First-principles data

[DFT-PBEsol] SrNiCuSi (P-6m2): density of states within about 0.4 eV of the Fermi level = 0.493 states/eV per atom
[DFT-HSE06] CuPdSc2 (P4/mmm), (110) face, 4.6 Å thick: theoretical band gap = 0.00 eV
[HSEsol] La5Ca (P4/mmm), (110) face, 10.3 Å thick (remark: doubtful: it includes the strain energy of another functional's geometry): surface energy = 0.75 J/m²
[MACE-MPA-0 (machine-learned potential)] VTi2ZrN4 (F222), neutral N vacancy (Vac_N) (next to 3 Ti, 1 V and 2 Zr), vs. pure elements, 32 atoms/cell: formation energy = 2.43 eV
[r2SCAN+D3(BJ)] ordered Hf0.5Ti0.5Ge0.25Si1.75 (C2), Zn substitutional on Ge (Zn_Ge), 1 out of 4: density of states within about 0.4 eV of the Fermi level = 0.344 states/eV per atom
[DFT (LDA)] CuCoTi6 (I4/mmm), (100) face, 6.3 Å thick: work function = 3.63 eV
[DFT-r2SCAN] CoY2MgO6 (R-3): volume = 10.6 Å³ per atom
[HSE12s] Cu2CsCl2I (P21/m), (100) face, 14.1 Å thick: theoretical band gap = 3.79 eV
[DFT-HSE06] Al4CN2O (I-42m), Si substitutional on C (Si_C), 1 out of 5: theoretical widest gap near the Fermi level = 2.057 eV, theoretical gap between filled and empty levels = 2.057 eV
[DFT-HSE06] ZrHf2SiC4 (P3m1), neutral Hf vacancy (V_Hf) (site 2 of 2), vs. pure elements, 32 atoms/cell: formation energy = 9.45 eV
[revTPSS] CaAgRhH6 (F-43m), neutral Ag vacancy, 72-atom cell, from the pure elements (remark: doubtful: it includes the strain energy of another functional's geometry): formation energy = 1.79 eV
[optPBE-vdW] Cu8PdSc3 (P3m1), neutral Pd-on-Cu antisite defect (Pd_Cu) (site 1 of 4), vs. pure elements, 36 atoms/cell (remark: doubtful: it includes the strain energy of another functional's geometry): formation energy = -0.69 eV
[WC] akimotoite (MgSiO3) (R-3), Hf substituting for Mg, 1 in 14 (remark: doubtful: it includes the strain energy of another functional's geometry): substitution energy = 4.90 eV
[HSE12s] LaNa3Cl6 (R-3) (remark: doubtful): electron effective mass = 2.91 electron masses
[DFT-r2SCAN] WCr2MnO8 (Cmmm), (010) face, 9.6 Å thick (remark: not the ground state): mean distance to the nearest neighbour = 1.884 Å, distance between the film's outermost nuclei = 8.911 Å, shortest distance between two atoms = 1.798 Å
[DFT-PBEsol] AlGaInTe4 (I-4): formation energy = -0.26 eV per atom
[MACE-MPA-0 (machine-learned potential)] Ag2In2GeO6 (C2/m): bulk modulus = 82 GPa
[DFT-r2SCAN] Sc3O (R-3c), Lu substitutional on Sc (Lu_Sc), 1 out of 24: substitution energy = 0.20 eV
[MS-PBEl] Ti3CuAl8 (Imm2), neutral Al vacancy (site 7 of 8), 24-atom cell: density of states within about 0.4 eV of the Fermi level = 0.482 states/eV per atom
[DFT-PBEsol] TaGdNaKO5 (P4/nmm), (100) face, 11.3 Å thick: mean distance to the nearest neighbour = 2.079 Å, distance between the film's outermost nuclei = 12.30 Å, shortest distance between two atoms = 1.828 Å
[DSH] B-tantala, Na substitutional on Ta (Na_Ta), 1 out of 8: theoretical widest gap near the Fermi level = 3.776 eV, theoretical gap between filled and empty levels = 3.776 eV, net spin moment of the cell = 4 μB, largest spin moment on one atom = 1.393 μB; vs measured: undoped Ta2O5 (phase not stated): band gap = 3.9 eV
[DFT-HSE06] ZrTi3Ta6Si8 (P1): volume = 15.7 Å³ per atom
[r2SCAN+rVV10] AlCo2Si2 (P-3m1), Au substitutional on Al (Au_Al), 1 out of 6 (remark: doubtful: it includes the strain energy of another functional's geometry): substitution energy = 2.46 eV
[DFT-HSE06] Cd2CaTeO6 (R3): formation energy = -1.61 eV per atom